According to PBEsol, CoPtCu [Imm2] has an isotropic Poisson ratio (VRH) of 0.321, a longitudinal sound velocity vl (polycrystalline) of 4.938 km/s, a transverse acoustic velocity vT in polycrystalline form of 2.534 km/s and a Debye temperature derived from elastic moduli of 364.6 K.
At the PET-OMat-S (machine-learned potential) level, CrPdFe4 [F-43m] shows an isotropic Poisson ratio (VRH) of 0.248, a longitudinal sound velocity vl (polycrystalline) of 5.475 km/s, a transverse acoustic velocity vT in polycrystalline form of 3.170 km/s and a Debye temperature derived from elastic moduli of 451.1 K.
According to PBEsol, AgAuZr2 [Pmm2, no. 25] has an isotropic Poisson ratio (VRH) of 0.377, a longitudinal sound velocity vl (polycrystalline) of 4.053 km/s, a transverse acoustic velocity vT in polycrystalline form of 1.799 km/s and a Debye temperature derived from elastic moduli of 226.6 K.
According to BEEF-vdW, Sc4P3Se [Pm-3m] has an isotropic Poisson ratio (VRH) of 0.218, a longitudinal sound velocity vl (polycrystalline) of 6.853 km/s, a transverse acoustic velocity vT in polycrystalline form of 4.116 km/s and a Debye temperature derived from elastic moduli of 506.4 K.
According to PBEsol, NaSrZnBi [F-43m] has an isotropic Poisson ratio (VRH) of 0.257, a longitudinal sound velocity vl (polycrystalline) of 3.000 km/s, a transverse acoustic velocity vT in polycrystalline form of 1.716 km/s and a Debye temperature derived from elastic moduli of 185.7 K.
At the LDA level, cubic perovskite BaSiO3 shows an isotropic Poisson ratio (VRH) of 0.223, a longitudinal sound velocity vl (polycrystalline) of 7.824 km/s, a transverse acoustic velocity vT in polycrystalline form of 4.672 km/s and a Debye temperature derived from elastic moduli of 702.0 K.
At the PBEsol level, Sr2PtGe [Amm2] shows an isotropic Poisson ratio (VRH) of 0.329, a longitudinal sound velocity vl (polycrystalline) of 3.203 km/s, a transverse acoustic velocity vT in polycrystalline form of 1.618 km/s and a Debye temperature derived from elastic moduli of 178.4 K.
According to PBEsol, ZrHfZn4 [F-43m] has an isotropic Poisson ratio (VRH) of 0.281, a longitudinal sound velocity vl (polycrystalline) of 4.705 km/s, a transverse acoustic velocity vT in polycrystalline form of 2.598 km/s and a Debye temperature derived from elastic moduli of 342.6 K.
According to HSE06+D3(BJ), ordered MgVI0.5Br3.5 [Cm, no. 8] (remark: not the ground state) has an isotropic Poisson ratio (VRH) of 0.258.
At the PBEsol level, CoCaNaH6 [F-43m, no. 216] shows an isotropic Poisson ratio (VRH) of 0.215, a longitudinal sound velocity vl (polycrystalline) of 5.947 km/s, a transverse acoustic velocity vT in polycrystalline form of 3.585 km/s and a Debye temperature derived from elastic moduli of 564.7 K.
According to LDA, NbCuF6 [Fm-3m, no. 225] has an isotropic Poisson ratio (VRH) of 0.445, a longitudinal sound velocity vl (polycrystalline) of 4.702 km/s, a transverse acoustic velocity vT in polycrystalline form of 1.479 km/s and a Debye temperature derived from elastic moduli of 199.2 K.
At the HSEsol level, Y3ZnN [Pm-3m, no. 221] shows an isotropic Poisson ratio (VRH) of 0.192, a longitudinal sound velocity vl (polycrystalline) of 5.805 km/s, a transverse acoustic velocity vT in polycrystalline form of 3.583 km/s and a Debye temperature derived from elastic moduli of 425.3 K.
At the PBEsol level, BaCaCdAg [Amm2] shows an isotropic Poisson ratio (VRH) of 0.317, a longitudinal sound velocity vl (polycrystalline) of 2.776 km/s, a transverse acoustic velocity vT in polycrystalline form of 1.438 km/s and a Debye temperature derived from elastic moduli of 150.8 K.
At the PBEsol level, CdSr2TeO6 [Fm-3m, no. 225] shows an isotropic Poisson ratio (VRH) of 0.342, a longitudinal sound velocity vl (polycrystalline) of 5.610 km/s, a transverse acoustic velocity vT in polycrystalline form of 2.752 km/s and a Debye temperature derived from elastic moduli of 382.7 K.
According to PBEsol, CdCa2H6 [Fm-3m, no. 225] has an isotropic Poisson ratio (VRH) of 0.221, a longitudinal sound velocity vl (polycrystalline) of 5.239 km/s, a transverse acoustic velocity vT in polycrystalline form of 3.135 km/s and a Debye temperature derived from elastic moduli of 468.4 K.
According to PBEsol, Cu3PS4 [P-43m] has an isotropic Poisson ratio (VRH) of 0.339, a longitudinal sound velocity vl (polycrystalline) of 5.673 km/s, a transverse acoustic velocity vT in polycrystalline form of 2.799 km/s and a Debye temperature derived from elastic moduli of 365.4 K.